Simulation summary

[r²SCAN shifted to the HSE06 gap] Na2TcF7 (C2/c): refractive index at long wavelengths = 1.57, electronic permittivity = 2.48, refractive index at 589 nm = 1.59, birefringence at long wavelengths = 0.035, birefringence at 589 nm = 0.038, Abbe number = 39
[HSE06] palladium ruthenium oxide (Pd₂RuO₆) (P4₂/mnm, no. 136): calculated least direct gap = 0.61 eV